| Compound | Functional | Remark | Formation energy when neutral (W-rich, with Ru from hcp Ru) [eV] | Formation energy when neutral (Se-rich, with Ru from hcp Ru) [eV] |
|---|---|---|---|---|
| Ru_W+V_Se defect complex in free-standing 2H-WSe2 single layer | r2SCAN+rVV10 | a lower bound, as the guest's own compounds aren't counted; not checked against measurements | 2.83 | 2.02 |